Calculated properties

diffusion of the W vacancy along the (112)[1-10] symmetric tilt grain boundary in C11b WSi2 by GGA-PBEsol (remark: not checked against measurements) -> segregation energy from the same defect in bulk WSi2 (negative if bound) -0.88 eV